| Crystal | Space group | Theory | Remark | Density of states within about 0.4 eV of the Fermi level [states/eV per atom] |
|---|---|---|---|---|
| K₂Bi₃Pb | R3̄m, rhombohedral | DFT-r2SCAN | doubtful: the k-mesh, or the interpolation on it, may be too coarse | 0.339 |